DFT results

Calculations on the reaction Sc-O + HF → Sc-F + H-O of one molecule with one Sc-O bond in glassy Sc₂O₃ (at one 2.11 Å bond picked for a low product, with the attacked Sc bonded to 6 O, and the leaving O to 4 Sc at angles of 101°, 104° and 113° to the bond, in the product) with r2SCAN+rVV10 (remark: a learned potential made the glass; other bonds change too; the molecule falls apart with no barrier; the attacked bond doesn't fully break) yield a separation between the Sc under attack and the departing O of 2.23 angstrom, a r(Sc_attacked–F_molecule) of 2.08 angstrom, a distance between the attacking molecule's fluorine and the transferring hydrogen of 3.53 angstrom and a leaving O–transferred H separation of 1.04 angstrom.